First-principles data

| Compound | Symmetry | Theory | Result |
|---|---|---|---|
| Pt7Cu | #225 | r2SCAN meta-GGA | average Bader volume of Pt 15.5 Å^3; average Bader volume of Cu 10.1 Å^3 |
| RbLu2CuSeS3 | #63 | r2SCAN meta-GGA | average Bader volume of Rb 24.4 Å^3; average Bader volume of Lu 14.3 Å^3; average Bader volume of Cu 13.4 Å^3; average Bader volume of Se 30.2 Å^3; average Bader volume of S 29.4 Å^3 |